First-principles data

According to DFT (r2SCAN), the neutral Cs vacancy (V_Cs) in CoPd2Cs2S4 (Fmmm, no. 69) (supercell size: 36 atoms) has an average outward breathing displacement of the defect's nearest neighbours of -0.037 angstrom and a displacement d_max of the most displaced host atom of 0.340 angstrom. At the HSEsol level, a two-dimensional structure of SnFBr (P2_1/m, no. 11) (3-layer slab) shows a calculated bandgap of 4.1 eV. At the DFT (r2SCAN) level, Ru2ZrSc (Fm-3m, no. 225) shows a N(E) within ~0.2 eV of EF of 0.409 states/eV per atom and a mean magnitude of the group velocity on the Fermi surface of 7.080 10⁵ m/s. At the hybrid DFT (HSE06) level, the RuNaRb2F6 (110) surface (Fm-3m, no. 225) (9.0 Å thick layer) shows a valence band maximum below the vacuum level of 5.6 eV. At the DFT (r2SCAN) level, a Mn-on-Ti substitution (Mn_Ti) in calcite-type titanium(III) borate (1/8 substitution) shows an a of 4.672 angstrom, a lattice constant c of 14.92 angstrom, a mean dopant–neighbour distance over the 6 closest atoms of 2.171 angstrom and a change in average atomic volume of 0.671 %. According to r²SCAN+SOC, neutral antisite Si on the C sublattice (Si_C) (site 2 of 4) in Ta4Ti3SiC4 (P3m1, no. 156) (supercell size: 48 atoms) has a N(E) within ~0.4 eV of EF of 0.457 states/eV per atom. According to DFT (PBEsol), RuGdO4 (P2_1/c, no. 14) (remark: not the ground state) has a mean atomic volume of 12 Å3/atom. According to SevenNet-0 (machine-learned potential), Sb substituting for Rh in MgRhF6 (R-3) (1 in 4) has a substitution energy of -4.6 eV. At the hybrid DFT (HSE06) level, V2MgO5 (Cmcm, no. 63) shows an E_f of -2.7 eV atom⁻¹. According to DFT (r2SCAN), the SnGeO4 (100) surface (Pmmm, no. 47) (7.6 Å thick layer) has a valence band maximum below the vacuum level of 6.8 eV. At the DFT (r2SCAN) level, Zn4STe3 (P1, no. 1) shows an a of 4.206 angstrom, a lattice parameter b of 7.260 angstrom and a lattice constant c of 7.267 angstrom. According to r²SCAN+D3(BJ)-ATM, an Ir-on-W substitution (Ir_W) in Al5W (P6_322, no. 182) (1/8 substitution) has a N(E) within ~0.4 eV of EF of 0.212 states/eV per atom.